DFT results

the reaction AlClI2* → AlI2* + Cl* on Al-terminated NiAl(100) was studied in optB88-vdW//rev-vdW-DF2 (remark: the same calculation in rev-vdW-DF2 missed its lab check), where its activation barrier relative to the adsorbed reactant equals 0.29 eV and its transition-state energy referenced to the vapor-phase reactant equals -2.82 eV.